1. calcium pyroantimonate (P2₁, monoclinic): r2SCAN mean electron mass 0.56 electron masses